* an O vacancy near the interface of amorphous Al2O3 on monolayer MoS2, 5.3 Å into the amorphous Al2O3 from interface 2, at a site bonded to 3 Al: HISS (remark: one site in one model; one charge is only metastable; the same calculation in HSE06 missed its lab check) thermodynamic charge transition level ε(+1/0) relative to the valence band maximum of monolayer MoS2 2.40 eV
* reaction MoCp2Cl2(g) + SiH4(g) → Mo(s) + 2 CpH(g) + SiCl2(g) + H2(g): rev-vdW-DF2 (remark: this method missed its lab check, putting depositions too far uphill) ΔE_elec of reaction 1.00 eV, ΔG at 200 °C with each gas at 1 bar -0.65 eV, ΔG at 300 °C with each gas at 1 bar -0.99 eV, ΔG at 400 °C with each gas at 1 bar -1.32 eV